Simulation summary

[HSE06-D3(BJ)//r2SCAN+rVV10] OH-terminated α-cristobalite SiO2(101), 4.9 single SiOH/nm², reaction O-Mo(NMe2)3* → O-Mo(NMe2)(NMeCH2)* + HNMe2 (hydrogen transfer between ligands; following O-H* + Mo(NMe2)4 → O-Mo(NMe2)3* + HNMe2; the grafted Mo is bonded to one O of the surface), surface supercell of 1.63 nm² (remark: not checked against measurements; a spin crossing wasn't calculated): activation barrier = 1.68 eV, reverse barrier (from the adsorbed products) = 1.08 eV, overall barrier (largest rise from any state to a later one, desorption included) = 1.68 eV